r2SCAN+rVV10 run on KAg2SbS4 (I-42m) finished: E_form = -0.48 eV per atom
r²SCAN run on orthorhombic HfZrMnFeSi₂ (Pmc2₁) finished: E_form = -0.71 eV per atom
r²SCAN run on tetragonal RbKNb₂O₆ (P4/mmm) finished: E_form = -2.69 eV per atom
r2SCAN+rVV10 run on orthorhombic MgIn₂Sb₂Te (Cmc2₁) finished: E_form = -0.40 eV per atom
r2SCAN+rVV10 run on In2TeSe5 (R3m) finished: E_form = -0.42 eV per atom
r2SCAN+rVV10 run on tetragonal LiCuZnSnS₄ (I-4) finished: E_form = -0.80 eV per atom
HSE06+D3 run on CdTiO3 (Pnma) finished: E_form = -2.39 eV per atom [expt.: CdTiO3 (phase not stated): formation enthalpy = -1231 kJ/mol (298 K)]
r²SCAN run on monoclinic SrCa(O₂)₂ (C2) finished: E_form = -2.11 eV per atom